compound & symmetry & functional & result \\
\hline
monoclinic UK₂I₂Br₄ & C2/m & r²SCAN+U & mean Bader effective charge Q$_{B}$ of K 0.88 e; mean Bader effective charge Q$_{B}$ of U 2.18 e; mean Bader effective charge Q$_{B}$ of I -0.63 e; mean Bader effective charge Q$_{B}$ of Br -0.67 e \\
Zr$_{12}$PtIn$_{3}$ & P4/mmm & r2SCAN & mean Bader effective charge Q$_{B}$ of Zr 0.59 e; mean Bader effective charge Q$_{B}$ of Pt -2.57 e; mean Bader effective charge Q$_{B}$ of In -1.50 e \\
Y$_{3}$InN & Pm-3m & r2SCAN & mean Bader effective charge Q$_{B}$ of Y 1.50 e; mean Bader effective charge Q$_{B}$ of In -2.41 e; mean Bader effective charge Q$_{B}$ of N -2.10 e \\
CoPd$_{4}$Pt$_{4}$ & I4/mmm & r2SCAN & mean Bader effective charge Q$_{B}$ of Co 0.75 e; mean Bader effective charge Q$_{B}$ of Pd 0.04 e; mean Bader effective charge Q$_{B}$ of Pt -0.23 e \\
C13H7Cl3O3 & P-1 & r²SCAN+rVV10 & mean Bader effective charge Q$_{B}$ of C 0.26 e; mean Bader effective charge Q$_{B}$ of H 0.08 e; mean Bader effective charge Q$_{B}$ of O -1.17 e; mean Bader effective charge Q$_{B}$ of Cl -0.15 e \\
GaSe2 & P-1 & r²SCAN+rVV10 & mean Bader effective charge Q$_{B}$ of Ga 1.06 e; mean Bader effective charge Q$_{B}$ of Se -0.53 e \\
SnH$_{2}$F$_{4}$ & Cc & r²SCAN+rVV10 & mean Bader effective charge Q$_{B}$ of Sn 1.65 e; mean Bader effective charge Q$_{B}$ of H 0.75 e; mean Bader effective charge Q$_{B}$ of F -0.78 e \\
Pb3Bi2Se6 & R-3m & r²SCAN+rVV10 & mean Bader effective charge Q$_{B}$ of Pb 0.94 e; mean Bader effective charge Q$_{B}$ of Bi 1.11 e; mean Bader effective charge Q$_{B}$ of Se -0.84 e \\
Li$_{4}$La$_{3}$Ge$_{4}$ & Immm & r2SCAN & mean Bader effective charge Q$_{B}$ of Li 0.84 e; mean Bader effective charge Q$_{B}$ of La 1.42 e; mean Bader effective charge Q$_{B}$ of Ge -1.90 e \\
RuCuSn4 & I4/mcm & r2SCAN & mean Bader effective charge Q$_{B}$ of Ru -0.80 e; mean Bader effective charge Q$_{B}$ of Cu -0.03 e; mean Bader effective charge Q$_{B}$ of Sn 0.21 e \\
LaCo$_{2}$Ni$_{3}$ & Pmma & r2SCAN & mean Bader effective charge Q$_{B}$ of La 1.41 e; mean Bader effective charge Q$_{B}$ of Co -0.13 e; mean Bader effective charge Q$_{B}$ of Ni -0.38 e \\
Cs3Cd2Cl7 & I4/mmm & r²SCAN+rVV10 & mean Bader effective charge Q$_{B}$ of Cs 0.87 e; mean Bader effective charge Q$_{B}$ of Cd 1.23 e; mean Bader effective charge Q$_{B}$ of Cl -0.73 e \\
RhPd$_{3}$Cu$_{2}$ & P4/mmm & r2SCAN & mean Bader effective charge Q$_{B}$ of Rh 0.09 e; mean Bader effective charge Q$_{B}$ of Pd -0.19 e; mean Bader effective charge Q$_{B}$ of Cu 0.24 e \\
Sr$_{2}$Ru$_{2}$Si$_{2}$C & C2/m & r2SCAN & mean Bader effective charge Q$_{B}$ of Sr 1.39 e; mean Bader effective charge Q$_{B}$ of Ru -0.73 e; mean Bader effective charge Q$_{B}$ of Si -0.17 e; mean Bader effective charge Q$_{B}$ of C -0.99 e \\
NiGeSe$_{3}$ & C2/m & r²SCAN+rVV10 & mean Bader effective charge Q$_{B}$ of Ni 0.41 e; mean Bader effective charge Q$_{B}$ of Ge 0.97 e; mean Bader effective charge Q$_{B}$ of Se -0.46 e \\
Rb3NbPoSe3 & R3m & r²SCAN+rVV10 & mean Bader effective charge Q$_{B}$ of Rb 0.79 e; mean Bader effective charge Q$_{B}$ of Nb 1.62 e; mean Bader effective charge Q$_{B}$ of Po -0.99 e; mean Bader effective charge Q$_{B}$ of Se -1.01 e \\
SrZnAl$_{3}$ & I4mm & r2SCAN & mean Bader effective charge Q$_{B}$ of Sr 1.32 e; mean Bader effective charge Q$_{B}$ of Zn -1.43 e; mean Bader effective charge Q$_{B}$ of Al 0.04 e \\
CaAu$_{2}$F$_{12}$ & P-4m2 & r²SCAN+rVV10 & mean Bader effective charge Q$_{B}$ of Ca 1.74 e; mean Bader effective charge Q$_{B}$ of Au 2.18 e; mean Bader effective charge Q$_{B}$ of F -0.51 e \\
C$_{16}$H$_{14}$CuI$_{2}$N$_{2}$O$_{5}$ & P-1 & r²SCAN+rVV10 & mean Bader effective charge Q$_{B}$ of N -1.32 e; mean Bader effective charge Q$_{B}$ of H 0.18 e; mean Bader effective charge Q$_{B}$ of Cu 1.21 e; mean Bader effective charge Q$_{B}$ of C 0.32 e; mean Bader effective charge Q$_{B}$ of O -1.25 e; mean Bader effective charge Q$_{B}$ of I 0.04 e \\
Ba2Pd8P & Amm2 & r2SCAN & mean Bader effective charge Q$_{B}$ of Ba 1.29 e; mean Bader effective charge Q$_{B}$ of Pd -0.31 e; mean Bader effective charge Q$_{B}$ of P -0.14 e \\
YAu2Ga2 & P4/nmm & r2SCAN & mean Bader effective charge Q$_{B}$ of Y 1.80 e; mean Bader effective charge Q$_{B}$ of Au -1.22 e; mean Bader effective charge Q$_{B}$ of Ga 0.32 e \\
Ag2Au6Si & P-62m & r2SCAN & mean Bader effective charge Q$_{B}$ of Ag 0.24 e; mean Bader effective charge Q$_{B}$ of Au -0.22 e; mean Bader effective charge Q$_{B}$ of Si 0.86 e \\
BaMn$_{2}$(PO$_{4}$)$_{2}$ & C2 & r²SCAN+U & mean Bader effective charge Q$_{B}$ of Ba 1.71 e; mean Bader effective charge Q$_{B}$ of Mn 1.57 e; mean Bader effective charge Q$_{B}$ of P 3.86 e; mean Bader effective charge Q$_{B}$ of O -1.57 e \\
YZr & Pbcm & r2SCAN & mean Bader effective charge Q$_{B}$ of Y 0.84 e; mean Bader effective charge Q$_{B}$ of Zr -0.84 e \\
Pr3Al4Si6 & P-3m1 & r2SCAN & mean Bader effective charge Q$_{B}$ of Pr 1.43 e; mean Bader effective charge Q$_{B}$ of Al 1.82 e; mean Bader effective charge Q$_{B}$ of Si -1.93 e \\
LaInAs & P4/nmm & r²SCAN+rVV10 & mean Bader effective charge Q$_{B}$ of La 1.61 e; mean Bader effective charge Q$_{B}$ of In -0.08 e; mean Bader effective charge Q$_{B}$ of As -1.53 e \\
Co$_{2}$Si$_{3}$ & P-3m1 & r2SCAN & mean Bader effective charge Q$_{B}$ of Co -0.83 e; mean Bader effective charge Q$_{B}$ of Si 0.55 e \\
MgZrS$_{3}$ & P2$_{1}$/m & r2SCAN & mean Bader effective charge Q$_{B}$ of Mg 1.70 e; mean Bader effective charge Q$_{B}$ of Zr 2.20 e; mean Bader effective charge Q$_{B}$ of S -1.30 e \\
BaErFe$_{4}$O$_{7}$ & C2 & r²SCAN+U & mean Bader effective charge Q$_{B}$ of Ba 1.58 e; mean Bader effective charge Q$_{B}$ of Er 2.22 e; mean Bader effective charge Q$_{B}$ of Fe 1.45 e; mean Bader effective charge Q$_{B}$ of O -1.37 e \\
Fe$_{2}$Co$_{3}$Pt$_{2}$ & C2/m & r2SCAN & mean Bader effective charge Q$_{B}$ of Fe 0.50 e; mean Bader effective charge Q$_{B}$ of Co 0.25 e; mean Bader effective charge Q$_{B}$ of Pt -0.87 e \\
C32H30Mn2N2O10 & P-1 & r²SCAN+rVV10 & mean Bader effective charge Q$_{B}$ of N -1.35 e; mean Bader effective charge Q$_{B}$ of H 0.14 e; mean Bader effective charge Q$_{B}$ of Mn 1.57 e; mean Bader effective charge Q$_{B}$ of C 0.26 e; mean Bader effective charge Q$_{B}$ of O -1.29 e \\
BaPd$_{5}$Ag$_{7}$ & Imm2 & r2SCAN & mean Bader effective charge Q$_{B}$ of Ba 1.33 e; mean Bader effective charge Q$_{B}$ of Pd -0.30 e; mean Bader effective charge Q$_{B}$ of Ag 0.02 e \\